compound	space group	case	method	remark	electron affinity [eV]
monoclinic Ta3GdO9 (10-1)	P21/m	terminated by Gd over 2 O, from the bulk band edges	r2SCAN meta-GGA	-	2.48
beta-SbO2	C2/c	(111) surface, ending in O over O, O and SbO, from the bulk band edges	HSE06 hybrid DFT	-	4.26
tetragonal NaRbO (001)	P4/nmm	terminated by Rb over O, from the bulk band edges	r2SCAN meta-GGA	The ionisation energy lies outside the usual range, so it may be wrong	-1.30
monoclinic Ag3In2P3O12 (010)	C2/c	terminated by half a plane of Ag4O4 over 2 O, from the bulk band edges	HSE06 hybrid DFT	-	4.57
orthorhombic MgSiP2 (100)	Pna21	terminated by P over Mg, from the bulk band edges	r2SCAN meta-GGA	-	3.61
triclinic C20H12FeN8Pd (110)	P-1	terminated by N (out of C2HN) over H, H, C2H (out of C2HN) and C, from the bulk band edges	r2SCAN+rVV10	-	3.57
orthorhombic Sn2Ca3Sr (010)	Pmc21	terminated by Sr over Sn, from the bulk band edges	r2SCAN meta-GGA	-	1.96
La2SnO5	Pnma	(101) surface, ending in SnO2 over LaO2, from the bulk band edges	r2SCAN meta-GGA	-	2.37